According to DFT-r2SCAN, a Mg3Ir2RhGa3(10-10) slab (P-62m) (12.6 Å film) has a workfunction of 4.24 eV.
According to DFT-PBEsol, an Au4Ag3Sn2(100) slab (C2/m) (17.5 Å film) has a workfunction of 4.43 eV.
According to DFT-r2SCAN, a NiAl4(110) slab (I4/mmm) (7.8 Å film) has a workfunction of 4.56 eV.
According to DFT-r2SCAN, a Ca4PtAu(101) slab (P4/mmm) (12.1 Å film) has a workfunction of 2.73 eV.